{"compound": "SbBa3", "space_group": "Fm-3m", "method": "BLYP", "density of states within about 0.2 eV of the Fermi level [states/eV per atom]": 1.501, "mean Fermi velocity [10⁵ m/s]": 3.172, "elastic constant C11 [GPa]": 8.44, "elastic constant C12 [GPa]": 16.28, "elastic constant C44 [GPa]": 4.92}
{"compound": "ordered Ta0.5Nb0.5C", "space_group": "Fd-3m", "method": "MS2", "remark": "doubtful: it includes the strain energy of another functional's geometry", "energy relative to the R-3m order [meV/atom]": -0.017}